{"formula": "Ag on Cu sites at the (211) twin boundary in θ-CuAl₂", "case": "substituting for Cu 0.5 Å from the boundary plane, one solute atom per 0.74 nm²", "xc": "DFT (r2SCAN)", "remark": "not checked against measurements", "solute segregation energy, referenced to a substitutional site in bulk CuAl₂ (negative values favour segregation) [eV]": -0.14}